Simulation summary

As measured, ZrO2 (phase not stated) has a formation enthalpy of -1100.6 kJ/mol (298 K). We ran r²SCAN on ZrO2 (space group P42/nmc) and found that its formation energy from the elements is -3.71 eV atom⁻¹.